compound & method & d$_{NN}$(V–S) [angstrom] \\
\hline
2H-VS$_{2}$ & r²SCAN+rVV10 & 2.36 \\